DFT results

orthorhombic perovskite CaVO3, bands: r2scan by r2SCAN → bandwidth W of the frontier d manifold 2.27 eV, t_max (frontier d bands) 0.267 eV, frontier d-level spread 0.25 eV